Calculated properties

Calculations on Zn at an interstitial site (Znᵢ) in cubic diamond (C) with DD-RSH-CAM (remark: a lower state may be missing; not converged with the cell's size; this method missed its lab check on levels) yield an emission width at 300 K (hole capture at charge -1) of 0.38 eV. Calculations on an Ag dopant on a La site (Ag_La) in cubic La₂O₃ (space group Ia-3, no. 206) (on the 24d site with 6 O neighbours at a mean 2.45 Å, in the growth that favours it most, with chemical potentials relative to the elements of 0 eV for Ag and -7.53 eV for La) with r2SCAN with HSE06 band edges (remark: not checked against measurements) yield a formation energy with Fermi level at valence band top (charge +3) of -0.41 eV, a formation energy with Fermi level at valence band top (charge +1) of 1.97 eV, a formation energy with Fermi level at valence band top (charge 0) of 2.69 eV, a formation energy with Fermi level at valence band top (charge -1) of 4.42 eV, a formation energy with Fermi level at valence band top (charge -2) of 6.32 eV and a formation energy with Fermi level at valence band top (charge -3) of 11.05 eV. Calculations on the reaction Rh(hfac)(CO)2* → Rh(CO)2* + hfac* on Rh(211) precovered with 5.6 NH per nm² (1.78 nm² cell, hfac: hexafluoroacetylacetonate) with harmonic transition-state theory on optB88-vdW//rev-vdW-DF2 (remark: the same calculation in rev-vdW-DF2 missed its lab check on clean surfaces' barriers; a lower path may have been missed; may be too fast, as any rise to the separated fragments isn't counted; DFT didn't follow the whole path) yield a log10 of the forward rate constant in s⁻¹ (200 °C) of 6.4, a log10 of the forward rate constant in s⁻¹ (300 °C) of 7.7, a log10 of the forward rate constant in s⁻¹ (400 °C) of 8.6 and a log10 of the reaction probability per collision from the gas (300 °C, if the layer doesn't block it) of 0.0. With LAK with a full core hole on r2SCAN geometries, we obtain for an O atom (neighbours Ga at 1.83 Å (which has 4 O), Ga at 1.93 Å (4 O), Ga at 1.94 Å (5 O)) in indium gallium oxide (amorphous, 1 In per 2 Ga) (defect-free, quenched sample 6, 1 eV broadening, energy scale calibrated to ZnO's measured peak) (remark: such values missed their lab check; a learned potential made the glass) an onset of the O K-edge absorption (where the cross-section reaches 0.25 Mb) of 532.96 eV, a centroid of the O K-edge absorption (over 528 to 548 eV) of 538.52 eV, a peak energy of the O K-edge absorption (1st of 3 peaks) of 535.1 eV, a peak energy of the O K-edge absorption (2nd of 3 peaks) of 538.0 eV and a peak energy of the O K-edge absorption (3rd of 3 peaks) of 546.0 eV. With DD-r2SCAN, we obtain for a Sn–vacancy defect pair (Sn_In–V_Ga) in CuAu-I ordered InGaAs₂ (an ordered alloy, in its lowest form at each charge) (remark: not checked against measurements) a lowest principal value of the elastic dipole (positive if it expands the crystal) (charge -1, Fermi level at the valence band top) of -8.7 eV, a middle principal value of the elastic dipole (positive if it expands the crystal) (charge -1, Fermi level at the valence band top) of -4.1 eV and a highest principal value of the elastic dipole (positive if it expands the crystal) (charge -1, Fermi level at the valence band top) of -2.6 eV. Calculations on Al on Ge's site in alpha-quartz GeO2 (space group P3121) (charge +1, spin 1, about C2 symmetry, nucleus: O with 2 Ge at 1.72 to 1.76 Å, 2.74 Å from the atom with the most spin, mean of 2 alike) with PBEsol on HSE06 geometries yield an isotropic ¹⁷O hyperfine coupling a of -1.09 MHz, an axial ¹⁷O hyperfine coupling b (A∥ = a + 2b) of -6.23 MHz, a quadrupole coupling eQVzz/h of ¹⁷O of -6.76 MHz and a net spin on the atom (in its Voronoi cell) of 0.077 electrons. Calculations on the band of the symmetric Al-O stretch of O bonded to three Al (mixed with the rock of CH3 bonded to Al; one mode per cell) at the reacting site after the step O-SiMe3* + AlMe3 → O-AlMe2* + SiMe4 (earlier: SiMe3(NMe2) binds at O-H and loses NMe2 as HNMe2) on α-Al₂O₃(0001) (hydroxylated, bridging OH: 15.3 nm⁻²) (1.4 nm² cell) with DFT (PBEsol) (remark: such values missed their lab check in r2SCAN+rVV10; the product may have lower forms; less sure, as it couples to atoms that were held) yield a harmonic wavenumber of 603 cm-1. With r2SCAN+rVV10, we obtain for the ligand transfer F* + TiBr4 → Br* + TiFBr3, which hands Br to a top Si atom (originally bonded to 3 O and 1 F) on α-cristobalite SiO₂(101) slab with a surface concentration of 4.9 F atoms per nm² (1.63 nm² cell) (remark: this method missed its lab check on barriers) an activation barrier (from the adsorbed state) of 1.32 eV, a transition-state energy (relative to the separated reactants) of 0.94 eV, a reverse barrier (from the adsorbed products) of 0.99 eV and an overall barrier (largest rise from any state to a later one, desorption included) of 1.32 eV. With r2SCAN+rVV10, we obtain for an isolated Mo adatom on Al(111) with 25% Pb in the top layer (remark: the adatom is metastable, as it's lower once it enters or rearranges the surface; functionals disagree on its spin; the added element's arrangement is assumed) an energy change on exchange with a surface atom of -2.820 eV. Calculations on an In atom (bonded to 6 O; 3.87 Å from the defect) at an O vacancy (charge +2; the missing O was bonded to 2 In and 1 Ga; nearest metals Ga at 2.0 Å, In at 2.3 Å, In at 2.6 Å, Ga at 2.9 Å and Ga at 3.7 Å) in indium gallium oxide (amorphous, 2 In per 1 Ga) with r2SCAN meta-GGA (remark: such values missed their lab check, which had only other elements; a learned potential made the glass) yield a quadrupole coupling C_Q of ¹¹⁵In of -222 MHz and a field-gradient asymmetry η of 0.56. With r2SCAN ΔSCF, we obtain for a Hf atom (bonded to 5 O at 1.95 to 2.43 Å; 4.1 Å from the defect's centre; 2.7 Å into the monoclinic HfO2(001) from the electrode's outer plane) at a Ti vacancy (in the electrode's outer plane) in a stack of monoclinic HfO₂(001) slab confined between the (001) faces of two Ti₃AlC electrodes (remark: atoms' shifts narrowly missed their lab check; one small model of the interface; atoms move off their sites; the stack's own moments are left out; a final state screened by an electron from the metal, up to 1 eV under the poorly screened one; the oxide's binding energies are probably too high) a difference of the Hf 4f binding energy from that of gaseous HfF4 (the solid's counted from the Fermi level, and the gas's from the vacuum level) of -9.14 eV. Calculations on gaseous ZrCl3(OtBu) (name: (tert-butoxo)trichlorozirconium) with G0W0@ωB97X-D3(BJ)//ωB97X-D3(BJ) (remark: not checked against measurements) yield a binding energy of occupied level 1 (counted from the highest, with levels of like energy grouped) of 11.2 eV, a binding energy of occupied level 2 (counted from the highest, with levels of like energy grouped) of 11.5 eV, a binding energy of occupied level 3 (counted from the highest, with levels of like energy grouped) of 11.9 eV, a binding energy of occupied level 4 (counted from the highest, with levels of like energy grouped) of 12.1 eV, a binding energy of occupied level 5 (counted from the highest, with levels of like energy grouped) of 12.5 eV and a binding energy of occupied level 6 (counted from the highest, with levels of like energy grouped) of 12.9 eV. Calculations on an Au–In defect pair (Au_Si–In_Si) in diamond cubic Si (charge 0, spin 1, about C3v symmetry, nucleus: Si with 3 Si at 2.33 to 2.35 Å and 1 In at 2.54 Å, 4.26 Å from the atom with the most spin, mean of 3 alike) with DD-PBE0 on HSE06 geometries (remark: the ground state is unsure; the isotropic part lacks core polarization) yield an isotropic ²⁹Si hyperfine coupling a of -5.46 MHz and an axial ²⁹Si hyperfine coupling b (A∥ = a + 2b) of -2.93 MHz. Calculations on a C-site vacancy (V_C) in 3C-SiC (space group F-43m, no. 216) (net spin 0 μB at charge +2 and 1 μB at charge +1) with HISS yield a mass-weighted displacement ΔQ between the charge states (+2/+1) of 1.68 amu^½ Å and a largest displacement of an atom between the charge states (+2/+1) of 0.13 Å. Calculations on I interstitial migration in TiSi (space group Pnma, no. 62) (at rest I takes a site of Si and pushes that atom out, in the fastest direction, along [100], under 1 bar each of HI and H2, as if the solution stayed dilute and no compound formed) with r2SCAN + harmonic transition-state theory (remark: not checked against measurements; the lowest interstitial has a host atom off its site, which may take a high barrier to reach; in the undisturbed crystal it would dissolve less, bind to vacancies much more strongly and perhaps move faster; the small cell strains the interstitial, raising its energy; the small cell strains the saddle, raising its energy; one saddle of the network is mostly a move of host atoms, with an assumed prefactor) yield a log10 of the permeability in atoms/(m s) (100 °C) of -124.7, a log10 of the permeability in atoms/(m s) (400 °C) of -61.6 and a log10 of the permeability in atoms/(m s) (800 °C) of -32.3. Calculations on atomic N on the Si-terminated MnP-type RhSi(011) surface (axes b < a < c, the most weakly bound atom of an adsorbed layer of 5.1 N atoms/nm² (4 per cell), with the others left on the surface, most stable site) with rev-vdW-DF2 (remark: metastable, as a structure with another adatom moved lies lower) yield a largest displacement of a host atom (in the cell, from all its N atoms together) of 1.01 Å and a strain energy of the host lattice (in the cell, from all its N atoms together) of 3.80 eV. Calculations on a Nb–H defect pair (Nb_Hf–Hᵢ) in m-HfO₂ (charge 0, atom: O with 1 Nb at 1.96 Å and 2 Hf at 2.09 to 2.18 Å, 2.0 Å from the defect) with HSE06 ΔSCF on r2SCAN geometries (remark: such values missed their lab check) yield a core-level O 1s binding-energy shift (relative to the same site in the perfect crystal) of 0.29 eV and a core-level O 1s binding-energy shift (relative to the mean over O's sites in the perfect crystal) of 0.03 eV. With r2SCAN meta-GGA, we obtain for an O atom (bonded to 3 In and 1 Ga; to 3 In without the defect; 3.52 Å from the defect) at interstitial H (charge +1; as a hydroxyl; nearest metals Ga at 2.4 Å, In at 2.6 Å, In at 2.8 Å, In at 2.9 Å and Zn at 3.2 Å) in amorphous In-Ga-Zn oxide (In:Ga:Zn = 10:1:1) (remark: such values missed their lab check; a learned potential made the glass; includes a lasting rearrangement of the glass) a quadrupole coupling C_Q of ¹⁷O of -2.09 MHz and a field-gradient asymmetry η of 0.63. With HSE06 ΔSCF on r2SCAN geometries, we obtain for a Zn atom (neighbours O at 1.94, 2.04 and 2.06 Å; H at 1.62 Å; nearest metal In at 3.02 Å; 1.62 Å from the defect) at an O vacancy holding one H (charge -1; as H on metal; the missing O was bonded to 1 In, 1 Ga and 2 Zn; nearest metals Ga at 2.0 Å, Zn at 2.1 Å, Zn at 2.1 Å, In at 2.5 Å and Ga at 3.3 Å) in a-InGaZnO (In:Ga:Zn = 3:1:2) (remark: not checked against measurements; a learned potential made the glass; it may ionize in a larger cell; metals trap two of the electrons, and in HSE06 such forms are almost never as stable as charge +1; without the cell's charged background, about 0.2 eV higher per unit of positive charge) a core-level Zn 2p binding-energy shift (relative to its element's mean in the defect-free film) of 0.10 eV. Calculations on an O vacancy with added F near the interface of amorphous Al2O3 on β-Ga2O3(-201) (0.7 Å into the amorphous Al2O3 from interface 2) with r2SCAN meta-GGA (remark: one site in one model; a lower structure may be missing; not checked against measurements) yield a binding energy (positive if bound) relative to interstitial F 4.5 Å into the β-Ga2O3 (Fermi level at the VBM of β-Ga2O3) of 4.07 eV and a binding energy (positive if bound) relative to interstitial F 4.5 Å into the β-Ga2O3 (Fermi level at mid-gap of β-Ga2O3) of 4.07 eV. Calculations on cation–anion codoped Pca2₁ Hf₀.₅Zr₀.₅O₂ (Y on 3.12% of cation sites, F on 1.56% of anion sites) (stress-free, one quasi-random Zr16Hf15YO63F cell, uniform polarization reversal through the tetragonal structure) with DFT (PBEsol) (remark: the same calculation in r2SCAN+rVV10 missed its lab check; real films switch at far lower fields) yield an intrinsic coercive field from the path's steepest slope (forward) of 12.9 MV/cm and an intrinsic coercive field from the path's steepest slope (backward) of 13.3 MV/cm. Calculations on a Pd dopant on a Si site (Pd_Si) in beta-Si₃N₄ (charge 0, spin 1, about C1 symmetry, nucleus: N with 2 Si at 1.69 Å and 1 Pd at 1.95 Å, 1.95 Å from the atom with the most spin) with DD-PBE0 on HSE06 geometries (remark: the ground state is unsure) yield an isotropic ¹⁴N hyperfine coupling a of 5.91 MHz, an axial ¹⁴N hyperfine coupling b (A∥ = a + 2b) of 5.13 MHz and a net spin on the atom (in its Voronoi cell) of 0.184 electrons. With RPBE//rev-vdW-DF2, we obtain for the dissociation of adsorbed SiHF₂ into adsorbed SiF₂ and adsorbed H on the Si-terminated (021) surface of ZrSi₂ (c < a < b setting) (remark: not checked against measurements) a reaction energy (each species adsorbed separately) of -0.41 eV. With ωB97M-V/SMD//B3LYP-D4, we obtain for the aqueous reaction HBr + Cd(OH)(TeH)(H2O)2 → CdBr(OH)(H2O)2 + TeH2 (undissociated molecules at 1 mol/L in pure water, no explicit solvent) (remark: checked against only a few measurements) a Gibbs energy of reaction at 25 °C of -34.5 kJ/mol and an electronic energy of reaction of -32.8 kJ/mol. With rev-vdW-DF2, we obtain for HCl adsorbed on Ru/Si-terminated CsCl-type RuSi(110) precovered with 7.2 Cl per nm² (0.97 nm² cell) (remark: this method missed its lab check on clean surfaces; an adsorbed state may be short-lived) an adsorption energy (negative if bound) of -0.39 eV. Calculations on an Au dopant on a Ca site (Au_Ca) in fluorite CaF₂ with DD-RSH-CAM (remark: this method missed its lab check on levels) yield an emission width at 300 K (hole capture at charge -1) of 0.91 eV. With transition-state theory on HSE06-D3(BJ)//r2SCAN+rVV10 with a ωB97M-V cluster correction, we obtain for the etch step (*Ge)(*GeH)2Ge(NH2) + HF(g) → (*Ge)(*GeH)GeF(NH2) + *GeH2 (HF breaking the Ge-Ge chain bond) on H-terminated Ge(110) (one H per surface Ge atom) (1.36 nm² cell) (remark: r2SCAN+rVV10 missed its lab check on barriers) a log10 of the rate of crossing the barrier in s⁻¹ (from the gas at 1 Torr, per free site, 25 °C) of -29.2, a log10 of the rate of crossing the barrier in s⁻¹ (from the gas at 1 Torr, per free site, 250 °C) of -15.6, a log10 of the rate of crossing the barrier in s⁻¹ (from the gas at 1 Torr, per free site, 600 °C) of -8.2, a log10 of the rate constant of crossing the barrier in s⁻¹ (from the adsorbed state, 25 °C) of -27.8, a log10 of the rate constant of crossing the barrier in s⁻¹ (from the adsorbed state, 250 °C) of -10.4 and a log10 of the rate constant of crossing the barrier in s⁻¹ (from the adsorbed state, 600 °C) of -1.1. Calculations on Ru(CO)₂(ads) → Ru(CO)(ads) + CO(ads) on mixed-terminated (Al/Ru) RuAl(110) with rev-vdW-DF2 (remark: this method puts whole depositions too far uphill) yield a reaction energy (each species adsorbed separately) of 0.37 eV. Calculations on amorphous Cu₅₀Ta₅₀ with one Ta atom replaced by Hf (mean over sites) with PBEsol on r2SCAN geometries (remark: the same calculation in r2SCAN missed its lab check; a learned potential made the glass; only 1 site gave a value; sites were chosen for an easy hop of the host's atom) yield an activation energy of the vacancy hop relative to Ta's own (barrier difference less binding) of -1.15 eV. With PW6B95-D3(BJ)//ωB97X-D3(BJ), we obtain for the gas-phase reaction between B(CH₃)₃ and atomic O yielding B(CH₂)(CH₃)₂ and OH by abstraction (remark: the same calculation in ωB97M-V missed its lab check on activation energies) an activation enthalpy at 298 K (from separated reactants, triplet path) of 2.4 kJ/mol. Calculations on a near-interface Ga vacancy, SiO₂ on the polar faces of GaN (1.2 Å into the GaN from interface 2, the N face, (000-1), of GaN against SiO2, at a site bonded to 4 N) with HSE06 hybrid DFT (remark: one site in one model; a metastable level; the defect moves or rebonds away from this site; not converged with the cell's size; an unsure charge correction; this method missed its lab check) yield a transition level above valence band of GaN (-2/-3) of 2.01 eV, a transition level below conduction band of GaN (-2/-3) of 1.20 eV, a transition level above valence band of amorphous SiO2 (-2/-3) of 3.07 eV and a transition level below conduction band of amorphous SiO2 (-2/-3) of 4.40 eV. With optB86b-vdW on r2SCAN geometries, we obtain for Fe migration by the vacancy mechanism in V2N (space group P-31m) (on V's site, paired with a vacancy of V) a magnetic moment of Fe (in the lowest state) of 1.07 μB.